Fe3Zr2Si(10-10) surface (P6_3/mmc, No. 194) (12.8 Å slab) was studied in r2SCAN, where its electronic DOS in a window of about ±0.2 eV centered on the Fermi energy equals 0.562 states/eV per atom, its spin polarization around the Fermi energy equals -6.88 % and its maximum site-projected spin moment equals 2.962 μ_B. Within DD-r2SCANH, Cd substituting for In in YTl2InBr6 (R3) (1 in 4) is found to have a theoretical HOMO-LUMO gap of 1.863 eV, a net spin magnetization integrated over the cell of 1 μ_B and a maximum site-projected spin moment of 0.493 μ_B.